Relaxed structures from a DFT study of these cases:
- interstitial C in Ni2Si (Pnma)
- C on Si's site in Ni2Si (Pnma)
- interstitial C next to a vacancy of Ni in Ni2Si (Pnma)
- off-center C on Ni's site in Ni2Si (Pnma)

They can include metastable forms and reference structures, such as a clean host or a free molecule. Learned potentials proposed many of the starting structures, and made any amorphous part.

A periodic cell (CNi128Si64), relaxed in r2SCAN:
193
Lattice="0 0 -14.0234 -9.8574 -7.398 -7.0117 -9.8574 7.398 7.0117" pbc="T T T"
Ni -10.687 -6.454 -17.887
Ni -9.006 -4.612 -17.094
Si -11.283 -4.604 -16.706
Si -6.364 -4.619 -16.73
Ni -12.529 -2.763 -16.078
Ni -7.602 -2.766 -16.079
Ni -14.988 -2.786 -15.484
Ni -10.066 -2.768 -15.456
Ni -5.144 -2.783 -15.478
Ni -10.058 -6.47 -15.446
Si -8.819 -4.619 -14.816
Si -13.765 -0.925 -14.821
Si -8.814 -0.923 -14.825
Si -3.937 -0.929 -14.824
Ni -11.486 -4.617 -14.437
Ni -6.545 -4.623 -14.442
Ni -1.673 -0.978 -14.436
Ni -16.345 -0.931 -14.435
Ni -11.491 -0.923 -14.439
Ni -6.537 -0.924 -14.445
Ni -13.17 -2.773 -13.603
Ni -8.23 -2.772 -13.602
Si -10.904 -6.474 -13.237
Si -15.816 -2.783 -13.216
Si -10.897 -2.769 -13.217
Si -5.957 -2.776 -13.224
Ni -9.656 -4.623 -12.581
Ni -14.57 -0.934 -12.562
Ni -9.649 -0.922 -12.584
Ni -4.725 -0.934 -12.562
Ni -12.12 -4.612 -11.968
Ni -7.186 -4.624 -11.968
Ni -17.031 -0.914 -11.96
Ni -12.112 -0.922 -11.96
Ni -7.187 -0.927 -11.968
Ni -2.275 -0.911 -11.923
Si -13.358 -2.77 -11.317
Si -8.428 -2.768 -11.327
Si -18.274 0.936 -11.297
Si -13.358 0.924 -11.315
Si -8.432 0.918 -11.329
Si -3.504 0.93 -11.308
Ni -10.727 -6.474 -10.975
Ni -15.631 -2.777 -10.934
Ni -10.704 -2.77 -10.935
Ni -5.774 -2.777 -10.94
Ni -15.632 0.929 -10.934
Ni -10.703 0.921 -10.938
Ni -5.774 0.919 -10.943
Ni -9.011 -4.603 -10.114
Ni -13.949 -0.924 -10.093
Ni -9.019 -0.925 -10.101
Ni -4.094 -0.925 -10.085
Ni -13.943 2.773 -10.095
Ni -9.023 2.757 -10.111
Ni -4.075 2.776 -10.093
Si -11.299 -4.621 -9.722
Si -6.36 -4.622 -9.721
Si -16.226 -0.924 -9.717
Si -11.291 -0.924 -9.712
Si -6.363 -0.927 -9.723
Si -1.413 -0.93 -9.713
Si -11.294 2.77 -9.72
Si -6.346 2.76 -9.723
Ni -12.534 -2.771 -9.069
Ni -7.603 -2.768 -9.072
Ni -17.452 0.934 -9.055
Ni -12.534 0.921 -9.07
Ni -7.603 0.92 -9.078
Ni -2.67 0.924 -9.061
Ni -12.532 4.621 -9.065
Ni -7.598 4.589 -9.101
Ni -10.045 -6.373 -8.617
Ni -14.995 -2.774 -8.462
Ni -10.074 -2.757 -8.451
Ni -5.137 -2.772 -8.465
Ni -14.995 0.925 -8.461
Ni -10.07 0.921 -8.455
Ni -5.138 0.924 -8.466
Ni -10.068 4.586 -8.475
Si -8.809 -4.581 -7.821
Si -13.761 -0.923 -7.811
Si -8.818 -0.92 -7.818
Si -3.901 -0.925 -7.808
Si -13.763 2.77 -7.811
Si -8.812 2.761 -7.826
Si -3.9 2.773 -7.81
Ni -11.488 -4.604 -7.42
Ni -6.532 -4.616 -7.433
Ni -16.396 -0.925 -7.432
Ni -11.49 -0.921 -7.428
Ni -6.544 -0.923 -7.435
Ni -1.629 -0.929 -7.44
Ni -11.492 2.757 -7.436
Ni -6.539 2.767 -7.436
Ni -13.176 -2.767 -6.587
Ni -8.223 -2.757 -6.587
Ni -18.086 0.929 -6.583
Ni -13.17 0.923 -6.588
Ni -8.225 0.921 -6.595
Ni -3.319 0.925 -6.591
Ni -13.182 4.616 -6.59
Ni -8.227 4.604 -6.603
Si -15.815 -2.773 -6.214
Si -10.903 -2.761 -6.198
Si -5.952 -2.77 -6.212
Si -15.814 0.925 -6.215
Si -10.897 0.92 -6.206
Si -5.953 0.923 -6.213
Si -10.906 4.581 -6.202
Si -11.042 -6.399 -6.066
Ni -14.577 -0.924 -5.557
Ni -9.645 -0.921 -5.568
Ni -4.72 -0.925 -5.562
Ni -14.577 2.772 -5.558
Ni -9.641 2.757 -5.572
Ni -4.72 2.774 -5.561
Ni -9.647 -4.586 -5.548
Ni -9.67 6.373 -5.407
Ni -7.182 -4.621 -4.958
Ni -17.045 -0.924 -4.963
Ni -7.181 -0.921 -4.953
Ni -2.262 -0.934 -4.969
Ni -12.112 2.768 -4.951
Ni -7.181 2.771 -4.954
Ni -12.117 -4.589 -4.922
Ni -12.111 -0.92 -4.945
Si -13.369 -2.76 -4.3
Si -8.421 -2.77 -4.304
Si -18.301 0.93 -4.31
Si -13.352 0.927 -4.301
Si -8.424 0.924 -4.311
Si -3.489 0.924 -4.306
Si -13.355 4.622 -4.302
Si -8.416 4.621 -4.302
Ni -15.64 -2.776 -3.93
Ni -10.692 -2.757 -3.913
Ni -5.772 -2.773 -3.929
Ni -15.621 0.925 -3.939
Ni -10.696 0.925 -3.923
Ni -5.765 0.924 -3.931
Ni -10.704 4.603 -3.909
Ni -13.941 -0.919 -3.08
Ni -9.012 -0.921 -3.086
Ni -4.083 -0.929 -3.089
Ni -13.941 2.777 -3.083
Ni -9.011 2.77 -3.088
Ni -4.084 2.777 -3.089
Ni -8.987 6.474 -3.049
Si -16.21 -0.93 -2.716
Si -11.283 -0.918 -2.695
Si -6.357 -0.924 -2.708
Si -1.441 -0.936 -2.726
Si -11.287 2.768 -2.697
Si -6.357 2.77 -2.706
Ni -17.44 0.911 -2.1
Ni -12.528 0.927 -2.055
Ni -7.603 0.922 -2.064
Ni -2.684 0.914 -2.063
Ni -12.529 4.624 -2.055
Ni -7.594 4.612 -2.055
Ni -14.99 0.934 -1.461
Ni -5.145 0.934 -1.462
Ni -10.065 0.922 -1.439
Ni -10.059 4.623 -1.443
Si -13.758 2.776 -0.8
Si -8.817 2.769 -0.807
Si -3.899 2.783 -0.808
Si -8.811 6.474 -0.786
Ni -11.485 2.772 -0.421
Ni -6.545 2.773 -0.42
C 0 0 0
Ni -13.178 0.924 0.422
Ni -8.223 0.923 0.416
Ni -3.37 0.931 0.412
Ni -18.042 0.978 0.413
Ni -13.169 4.623 0.419
Ni -8.228 4.617 0.414
Si -15.778 0.929 0.801
Si -10.901 0.923 0.802
Si -5.949 0.925 0.797
Si -10.896 4.619 0.792
Ni -9.649 2.768 1.432
Ni -9.657 6.47 1.422
Ni -14.571 2.783 1.455
Ni -4.727 2.786 1.46
Ni -12.112 2.766 2.056
Ni -7.186 2.763 2.054
Si -13.35 4.619 2.706
Si -8.431 4.604 2.682
Ni -10.709 4.612 3.071
Ni -9.028 6.454 3.863
Si -8.673 6.399 6.066

A periodic cell (CNi128Si63), relaxed in r2SCAN:
192
Lattice="0 0 -14.0234 -9.8574 -7.398 -7.0117 -9.8574 7.398 7.0117" pbc="T T T"
Ni -10.703 -6.481 -17.942
Ni -9.013 -4.631 -17.103
Si -11.291 -4.63 -16.72
Si -6.4 -4.632 -16.718
Ni -12.528 -2.772 -16.081
Ni -7.616 -2.775 -16.067
Ni -10.07 -6.497 -15.46
Ni -14.991 -2.775 -15.471
Ni -10.069 -2.777 -15.461
Ni -5.144 -2.775 -15.471
Si -8.834 -4.636 -14.813
Si -13.75 -0.915 -14.827
Si -8.829 -0.921 -14.82
Si -3.894 -0.927 -14.84
Ni -1.618 -0.932 -14.45
Ni -11.473 -4.625 -14.435
Ni -6.56 -4.623 -14.434
Ni -16.404 -0.916 -14.45
Ni -11.474 -0.914 -14.437
Ni -6.552 -0.927 -14.435
Ni -13.163 -2.77 -13.605
Ni -8.239 -2.774 -13.595
Si -10.85 -6.47 -13.223
Si -15.823 -2.771 -13.231
Si -10.89 -2.769 -13.218
Si -5.964 -2.776 -13.211
Ni -9.643 -4.616 -12.562
Ni -14.579 -0.918 -12.583
Ni -9.644 -0.914 -12.575
Ni -4.709 -0.933 -12.581
Ni -12.113 -4.627 -11.955
Ni -7.175 -4.618 -11.953
Ni -17.042 -0.928 -11.973
Ni -12.113 -0.92 -11.962
Ni -7.174 -0.922 -11.951
Ni -2.247 -0.931 -11.971
Si -13.353 -2.772 -11.322
Si -8.422 -2.769 -11.31
Si -18.285 0.92 -11.321
Si -13.393 0.914 -11.328
Si -8.431 0.934 -11.329
Si -3.472 0.916 -11.316
Ni -10.676 -6.473 -10.942
Ni -15.628 -2.771 -10.948
Ni -10.699 -2.771 -10.938
Ni -5.753 -2.774 -10.917
Ni -15.654 0.923 -10.936
Ni -10.69 0.922 -10.941
Ni -5.743 0.917 -10.931
Ni -9.006 -4.619 -10.089
Ni -13.951 -0.927 -10.098
Ni -9.011 -0.919 -10.096
Ni -4.074 -0.934 -10.095
Ni -13.998 2.755 -10.097
Ni -9.022 2.775 -10.106
Ni -4.063 2.764 -10.091
Si -11.286 -4.626 -9.718
Si -6.348 -4.621 -9.705
Si -16.223 -0.928 -9.719
Si -11.288 -0.921 -9.716
Si -6.343 -0.926 -9.707
Si -1.418 -0.939 -9.706
Si -11.288 2.787 -9.749
Si -6.336 2.771 -9.713
Ni -12.53 -2.771 -9.073
Ni -7.591 -2.768 -9.062
Ni -17.471 0.911 -9.054
Ni -12.535 0.934 -9.088
Ni -7.591 0.927 -9.078
Ni -2.656 0.897 -9.05
Ni -12.546 4.627 -9.125
Ni -7.6 4.621 -9.091
Ni -10.069 -6.48 -8.466
Ni -14.991 -2.782 -8.472
Ni -10.071 -2.772 -8.464
Ni -15.003 0.926 -8.454
Ni -10.067 0.927 -8.462
Ni -10.083 4.624 -8.543
Ni -5.105 -2.788 -8.383
Ni -5.12 0.906 -8.444
Si -8.845 -4.63 -7.808
Si -3.837 -0.951 -7.809
Si -13.755 -0.922 -7.815
Si -8.836 -0.917 -7.813
Si -13.75 2.775 -7.822
Si -8.826 2.779 -7.828
Si -3.889 2.767 -7.806
Si -8.825 6.465 -7.837
Ni -11.473 2.781 -7.455
Ni -11.476 -4.628 -7.433
Ni -6.583 -4.62 -7.436
Ni -1.55 -0.998 -7.374
Ni -16.385 -0.927 -7.43
Ni -11.482 -0.923 -7.431
Ni -6.566 -0.928 -7.438
Ni -6.547 2.77 -7.437
Ni -13.168 -2.776 -6.594
Ni -8.288 -2.773 -6.593
Ni -18.127 0.894 -6.578
Ni -13.159 0.929 -6.599
Ni -8.235 0.93 -6.598
Ni -3.283 0.914 -6.582
Ni -13.151 4.622 -6.611
Ni -8.242 4.624 -6.615
Si -10.887 -6.48 -6.209
Si -15.761 -2.783 -6.218
Si -10.889 -2.774 -6.208
Si -6.043 -2.774 -6.195
Si -15.838 0.927 -6.202
Si -10.892 0.931 -6.214
Si -5.957 0.916 -6.213
Si -10.872 4.619 -6.235
Ni -9.653 -4.634 -5.555
Ni -4.722 -0.968 -5.607
Ni -14.57 -0.91 -5.562
Ni -9.656 -0.914 -5.56
Ni -14.571 2.775 -5.57
Ni -9.645 2.775 -5.577
Ni -4.721 2.775 -5.57
Ni -9.645 6.467 -5.577
Ni -12.105 -4.623 -4.951
Ni -7.189 -4.634 -4.962
Ni -17.046 -0.923 -4.957
Ni -7.195 -0.918 -4.964
Ni -12.107 2.77 -4.963
Ni -7.186 2.782 -4.964
Ni -12.11 -0.926 -4.948
Ni -2.291 -0.871 -4.884
Si -13.349 -2.776 -4.304
Si -8.422 -2.776 -4.3
Si -18.269 0.928 -4.302
Si -13.35 0.927 -4.309
Si -8.428 0.932 -4.31
Si -3.566 0.957 -4.312
Si -13.345 4.618 -4.321
Si -8.43 4.622 -4.321
Ni -15.622 -2.773 -3.93
Ni -10.695 -2.776 -3.919
Ni -5.825 -2.776 -3.916
Ni -15.623 0.927 -3.92
Ni -10.7 0.931 -3.923
Ni -5.814 0.928 -3.924
Ni -10.707 4.615 -3.944
Ni -13.942 -0.925 -3.086
Ni -9.012 -0.92 -3.084
Ni -4.143 -0.912 -3.093
Ni -13.934 2.777 -3.08
Ni -9.007 2.777 -3.086
Ni -4.098 2.786 -3.078
Ni -9.008 6.469 -3.098
Si -16.211 -0.923 -2.706
Si -11.285 -0.924 -2.7
Si -6.4 -0.921 -2.697
Si -1.398 -0.94 -2.698
Si -11.282 2.776 -2.684
Si -6.372 2.78 -2.708
Ni -17.452 0.924 -2.056
Ni -12.525 0.924 -2.063
Ni -2.678 0.91 -2.088
Ni -12.527 4.624 -2.056
Ni -7.594 4.625 -2.071
Ni -7.612 0.935 -2.048
Ni -10.038 4.631 -1.514
Ni -10.069 0.931 -1.446
Ni -5.144 0.927 -1.448
Ni -14.979 0.957 -1.433
Si -13.642 2.8 -0.797
Si -8.863 2.802 -0.771
Si -3.892 2.768 -0.8
Si -8.803 6.439 -0.809
Ni -11.38 2.836 -0.388
Ni -6.55 2.765 -0.424
Ni -18.099 0.916 0.414
Ni -13.151 0.933 0.419
Ni -8.231 0.932 0.419
Ni -3.3 0.916 0.412
Ni -8.138 4.606 0.417
Ni -12.888 4.631 0.506
Si -15.815 0.94 0.798
Si -5.958 0.92 0.806
Si -10.876 0.952 0.799
C -11.2 5.166 1.112
Ni -14.568 2.832 1.386
Ni -9.687 6.311 1.392
Ni -9.628 2.794 1.464
Ni -4.703 2.758 1.454
Ni -12.144 2.701 2.074
Ni -7.156 2.759 2.071
Si -13.435 4.602 2.722
Si -8.429 4.603 2.691
Ni -10.772 4.615 2.888
Ni -9.005 6.469 3.894

A periodic cell (CNi128Si63), relaxed in r2SCAN:
192
Lattice="0 0 -14.0234 -9.8574 -7.398 -7.0117 -9.8574 7.398 7.0117" pbc="T T T"
Ni -10.693 -6.475 -17.943
Ni -9.01 -4.628 -17.104
Si -11.281 -4.631 -16.708
Si -6.368 -4.617 -16.723
Ni -12.524 -2.774 -16.083
Ni -7.607 -2.774 -16.076
Ni -10.067 -6.534 -15.456
Ni -14.992 -2.774 -15.478
Ni -10.068 -2.774 -15.464
Ni -5.145 -2.774 -15.458
Si -8.85 -4.65 -14.812
Si -13.727 -0.921 -14.822
Si -8.85 -0.899 -14.812
Si -3.886 -0.93 -14.825
Ni -16.412 -0.924 -14.461
Ni -11.448 -4.66 -14.422
Ni -6.574 -4.618 -14.442
Ni -11.448 -0.889 -14.422
Ni -6.574 -0.931 -14.442
Ni -1.612 -0.926 -14.444
Ni -13.141 -2.774 -13.605
Ni -8.265 -2.774 -13.604
Si -10.829 -6.572 -13.218
Si -15.819 -2.774 -13.242
Si -10.87 -2.774 -13.225
Si -5.985 -2.774 -13.216
Ni -9.655 -4.654 -12.565
Ni -14.572 -0.923 -12.592
Ni -9.655 -0.895 -12.565
Ni -4.724 -0.931 -12.581
Ni -12.112 -4.627 -11.963
Ni -7.193 -4.624 -11.968
Ni -17.034 -0.921 -11.981
Ni -12.112 -0.921 -11.963
Ni -7.193 -0.924 -11.968
Ni -2.249 -0.934 -11.955
Si -13.343 -2.774 -11.321
Si -8.434 -2.774 -11.321
Si -18.278 0.925 -11.328
Si -13.375 0.914 -11.32
Si -8.435 0.924 -11.319
Si -3.489 0.917 -11.309
Ni -15.619 -2.774 -10.966
Ni -10.701 -6.466 -10.937
Ni -10.703 -2.774 -10.938
Ni -5.783 -2.774 -10.926
Ni -15.639 0.932 -10.942
Ni -10.701 0.918 -10.937
Ni -5.772 0.921 -10.937
Ni -9.063 2.778 -10.167
Ni -9.017 -4.622 -10.093
Ni -13.941 -0.926 -10.101
Ni -9.017 -0.927 -10.093
Ni -4.101 -0.925 -10.089
Ni -13.957 2.767 -10.097
Ni -4.08 2.769 -10.087
Si -11.293 -4.62 -9.712
Si -6.375 -4.627 -9.715
Si -16.213 -0.918 -9.733
Si -11.293 -0.929 -9.712
Si -6.375 -0.921 -9.715
Si -1.421 -0.929 -9.715
Si -11.312 2.775 -9.722
Si -6.356 2.778 -9.732
Ni -12.526 -2.774 -9.067
Ni -7.607 -2.774 -9.065
Ni -17.461 0.925 -9.068
Ni -12.536 0.921 -9.069
Ni -7.611 0.943 -9.083
Ni -2.666 0.91 -9.061
Ni -7.625 4.624 -9.128
Ni -12.548 4.624 -9.05
Ni -10.073 -6.473 -8.465
Ni -14.974 -2.774 -8.511
Ni -10.073 -2.774 -8.452
Ni -14.994 0.948 -8.459
Ni -10.073 0.925 -8.465
Ni -5.134 0.927 -8.457
Ni -10.075 4.624 -8.482
Ni -5.136 -2.774 -8.423
Si -8.825 2.777 -7.858
Si -8.825 6.471 -7.858
Si -8.832 -4.629 -7.812
Si -13.762 -0.914 -7.809
Si -8.832 -0.92 -7.812
Si -3.907 -0.943 -7.795
Si -13.743 2.78 -7.813
Si -3.869 2.771 -7.81
Ni -11.485 -4.625 -7.424
Ni -6.557 -4.625 -7.434
Ni -1.659 -1.004 -7.445
Ni -16.314 -0.911 -7.434
Ni -11.485 -0.923 -7.424
Ni -6.557 -0.923 -7.434
Ni -11.47 2.776 -7.433
Ni -6.555 2.773 -7.449
Ni -13.175 -2.774 -6.592
Ni -8.266 -2.774 -6.591
Ni -18.141 0.869 -6.578
Ni -13.155 0.935 -6.585
Ni -8.233 0.933 -6.603
Ni -3.284 0.914 -6.589
Ni -13.156 4.624 -6.584
Ni -8.232 4.624 -6.631
Si -10.888 -6.475 -6.207
Si -15.652 -2.774 -6.23
Si -10.89 -2.774 -6.199
Si -6.014 -2.774 -6.196
Si -15.845 0.941 -6.204
Si -10.888 0.927 -6.207
Si -5.952 0.92 -6.216
Si -10.884 4.624 -6.208
Ni -9.646 -4.632 -5.561
Ni -4.711 -0.965 -5.584
Ni -9.646 -0.917 -5.561
Ni -14.581 2.78 -5.569
Ni -9.64 2.779 -5.583
Ni -4.714 2.773 -5.58
Ni -9.64 6.468 -5.583
Ni -14.561 -0.884 -5.538
Ni -7.181 -4.62 -4.955
Ni -17.068 -0.907 -4.967
Ni -7.181 -0.929 -4.955
Ni -7.177 2.771 -4.969
Ni -12.104 -4.62 -4.936
Ni -12.104 -0.929 -4.936
Ni -2.27 -0.849 -4.947
Ni -12.106 2.784 -4.944
Si -8.424 4.624 -4.352
Si -13.362 -2.774 -4.298
Si -8.425 -2.774 -4.301
Si -18.292 0.926 -4.307
Si -13.347 0.932 -4.297
Si -8.421 0.924 -4.316
Si -3.517 0.936 -4.309
Si -13.376 4.624 -4.313
Ni -15.646 -2.774 -3.948
Ni -10.693 -2.774 -3.914
Ni -5.755 -2.774 -3.922
Ni -15.629 0.928 -3.925
Ni -10.693 0.926 -3.92
Ni -5.781 0.918 -3.93
Ni -10.679 4.624 -3.904
Ni -13.937 -0.92 -3.075
Ni -9.01 -0.921 -3.081
Ni -4.099 -0.918 -3.085
Ni -13.959 2.774 -3.077
Ni -9.012 2.779 -3.108
Ni -4.084 2.776 -3.089
Ni -9.012 6.468 -3.108
Si -16.214 -0.929 -2.721
Si -11.281 -0.918 -2.685
Si -6.368 -0.931 -2.7
Si -1.455 -0.926 -2.71
Si -11.278 2.779 -2.703
Si -6.355 2.768 -2.721
Ni -17.468 0.907 -2.072
Ni -7.604 0.925 -2.056
Ni -2.679 0.928 -2.057
Ni -12.551 4.624 -2.093
Ni -7.588 4.624 -2.123
Ni -12.523 0.94 -2.049
Ni -14.991 0.923 -1.445
Ni -5.137 0.902 -1.447
Ni -10.067 0.986 -1.433
Ni -10.053 4.624 -1.297
Si -8.703 2.799 -0.852
Si -8.703 6.448 -0.852
Si -13.764 2.793 -0.784
Si -3.904 2.763 -0.797
Ni -6.456 2.76 -0.422
Ni -11.517 2.854 -0.433
Ni -18.091 0.917 0.408
Ni -13.142 0.935 0.422
Ni -3.298 0.914 0.426
Ni -8.283 0.981 0.433
Ni -7.974 4.624 0.366
Ni -12.93 4.624 0.493
C -11 4.624 0.457
Si -15.809 0.93 0.796
Si -5.987 0.908 0.808
Si -10.829 1.023 0.805
Ni -9.789 3.228 1.228
Ni -9.789 6.019 1.228
Ni -14.569 2.814 1.427
Ni -4.704 2.733 1.473
Ni -7.211 2.757 2.045
Ni -12.127 2.699 2.064
Si -13.324 4.624 2.731
Si -8.464 4.624 2.655
Ni -10.826 4.624 3.066
Ni -9.063 6.469 3.856

A periodic cell (CNi128Si63), relaxed in r2SCAN:
192
Lattice="0 0 -14.0234 -9.8574 -7.398 -7.0117 -9.8574 7.398 7.0117" pbc="T T T"
Ni -10.709 -6.493 -17.92
Ni -9.017 -4.632 -17.106
Si -11.283 -4.631 -16.711
Si -6.391 -4.632 -16.721
Ni -12.526 -2.778 -16.078
Ni -7.621 -2.78 -16.064
Ni -14.988 -2.772 -15.465
Ni -10.073 -2.778 -15.465
Ni -5.15 -2.776 -15.462
Ni -10.099 -6.563 -15.417
Si -8.857 -4.648 -14.819
Si -13.728 -0.922 -14.818
Si -8.848 -0.908 -14.812
Si -3.894 -0.925 -14.831
Ni -1.613 -0.927 -14.463
Ni -11.462 -4.658 -14.426
Ni -6.573 -4.622 -14.438
Ni -16.417 -0.927 -14.448
Ni -11.456 -0.908 -14.431
Ni -6.572 -0.926 -14.43
Ni -13.147 -2.781 -13.603
Ni -8.264 -2.779 -13.598
Si -10.898 -6.561 -13.228
Si -15.829 -2.775 -13.23
Si -10.875 -2.783 -13.223
Si -5.986 -2.773 -13.211
Ni -9.653 -4.657 -12.571
Ni -14.575 -0.926 -12.589
Ni -9.655 -0.909 -12.562
Ni -4.717 -0.93 -12.578
Ni -12.117 -4.633 -11.959
Ni -7.177 -4.621 -11.952
Ni -17.042 -0.927 -11.968
Ni -12.115 -0.923 -11.969
Ni -2.248 -0.918 -11.971
Ni -7.184 -0.922 -11.945
Si -13.348 -2.775 -11.32
Si -8.432 -2.774 -11.315
Si -18.296 0.917 -11.322
Si -13.371 0.922 -11.326
Si -8.442 0.929 -11.317
Si -3.484 0.92 -11.313
Ni -15.62 -2.771 -10.951
Ni -10.715 0.943 -10.957
Ni -10.681 -6.472 -10.944
Ni -10.705 -2.778 -10.94
Ni -5.752 -2.771 -10.924
Ni -15.639 0.924 -10.939
Ni -5.754 0.921 -10.929
Ni -9.01 -4.627 -10.097
Ni -13.937 -0.921 -10.101
Ni -9.021 -0.925 -10.092
Ni -4.059 -0.93 -10.082
Ni -13.98 2.77 -10.101
Ni -9.035 2.784 -10.143
Ni -4.082 2.776 -10.095
Si -11.291 2.81 -9.752
Si -11.287 -4.63 -9.716
Si -6.343 -4.617 -9.708
Si -16.211 -0.92 -9.721
Si -11.297 -0.917 -9.728
Si -6.336 -0.926 -9.702
Si -6.345 2.768 -9.718
Si -1.423 -0.943 -9.625
Ni -12.526 -2.775 -9.072
Ni -7.595 -2.776 -9.069
Ni -17.476 0.915 -9.063
Ni -12.533 0.944 -9.084
Ni -7.596 0.928 -9.083
Ni -2.666 0.919 -9.061
Ni -12.546 4.64 -9.119
Ni -7.599 4.613 -9.092
Ni -10.085 4.624 -8.553
Ni -10.067 -6.47 -8.459
Ni -14.979 -2.767 -8.479
Ni -10.07 -2.781 -8.463
Ni -15 0.932 -8.456
Ni -10.069 0.932 -8.485
Ni -5.112 -2.739 -8.406
Ni -5.116 0.879 -8.432
Si -8.828 -4.627 -7.813
Si -3.713 -0.95 -7.806
Si -13.748 -0.915 -7.815
Si -8.852 -0.921 -7.811
Si -13.745 2.781 -7.824
Si -8.829 2.783 -7.848
Si -3.888 2.763 -7.811
Si -8.837 6.467 -7.819
Ni -11.467 2.783 -7.458
Ni -11.483 -4.628 -7.428
Ni -6.553 -4.619 -7.437
Ni -16.386 -0.915 -7.435
Ni -11.472 -0.921 -7.436
Ni -6.598 -0.929 -7.436
Ni -6.549 2.767 -7.442
Ni -13.169 -2.774 -6.595
Ni -8.267 -2.778 -6.591
Ni -18.086 0.908 -6.596
Ni -13.151 0.936 -6.598
Ni -8.251 0.935 -6.609
Ni -3.3 0.92 -6.583
Ni -13.144 4.628 -6.61
Ni -8.246 4.62 -6.614
Si -10.892 -6.479 -6.198
Si -15.734 -2.766 -6.218
Si -10.888 -2.776 -6.208
Si -6 -2.774 -6.204
Si -15.816 0.935 -6.204
Si -10.879 0.932 -6.222
Si -5.972 0.917 -6.214
Si -10.867 4.627 -6.245
Ni -9.655 -4.633 -5.557
Ni -14.552 -0.901 -5.556
Ni -9.651 -0.92 -5.559
Ni -4.728 -0.949 -5.618
Ni -14.57 2.789 -5.578
Ni -9.646 2.781 -5.579
Ni -4.727 2.78 -5.568
Ni -9.646 6.472 -5.57
Ni -7.197 -4.635 -4.96
Ni -12.102 -0.93 -4.953
Ni -7.193 -0.922 -4.964
Ni -12.104 2.776 -4.969
Ni -7.185 2.78 -4.965
Ni -12.106 -4.626 -4.942
Ni -16.996 -0.913 -4.937
Ni -2.308 -0.85 -4.927
Si -13.347 -2.774 -4.303
Si -8.424 -2.776 -4.3
Si -18.274 0.917 -4.312
Si -13.329 0.931 -4.306
Si -8.421 0.922 -4.317
Si -3.548 0.94 -4.31
Si -13.345 4.628 -4.325
Si -8.438 4.626 -4.317
Ni -10.72 4.639 -3.955
Ni -15.621 -2.78 -3.929
Ni -10.697 -2.776 -3.918
Ni -5.83 -2.776 -3.913
Ni -15.601 0.936 -3.918
Ni -10.699 0.925 -3.927
Ni -5.806 0.925 -3.923
Ni -13.922 -0.918 -3.078
Ni -9.014 -0.921 -3.08
Ni -4.15 -0.906 -3.083
Ni -13.935 2.78 -3.091
Ni -8.989 2.765 -3.107
Ni -4.093 2.778 -3.083
Ni -9.012 6.47 -3.085
Si -16.196 -0.924 -2.699
Si -11.293 -0.919 -2.695
Si -6.407 -0.922 -2.693
Si -1.411 -0.93 -2.731
Si -11.264 2.78 -2.711
Si -6.364 2.776 -2.71
Ni -17.445 0.931 -2.058
Ni -2.677 0.912 -2.079
Ni -12.526 4.61 -2.072
Ni -7.569 4.629 -2.083
Ni -7.611 0.931 -2.035
Ni -12.514 0.956 -2.044
Ni -9.985 4.568 -1.586
Ni -14.981 0.924 -1.432
Ni -5.145 0.919 -1.44
Ni -10.073 0.97 -1.438
Si -13.733 2.781 -0.806
Si -8.779 2.807 -0.809
Si -3.897 2.768 -0.801
Si -8.833 6.42 -0.775
Ni -6.51 2.775 -0.415
Ni -11.434 2.921 -0.384
Ni -11.268 6.052 -0.196
Ni -18.1 0.921 0.415
Ni -13.136 0.938 0.423
Ni -3.3 0.917 0.417
Ni -8.277 0.965 0.437
Ni -8.103 4.642 0.415
Ni -13.086 4.585 0.485
Si -15.829 0.922 0.799
Si -5.985 0.919 0.813
Si -10.85 0.98 0.784
C -11.218 4.355 0.969
Ni -14.596 2.779 1.432
Ni -9.715 3.009 1.357
Ni -4.71 2.752 1.457
Ni -9.575 6.465 1.5
Ni -12.145 2.775 2.055
Ni -7.198 2.767 2.058
Si -13.438 4.643 2.728
Si -8.433 4.642 2.691
Ni -10.786 4.665 2.868
Ni -8.997 6.476 3.934
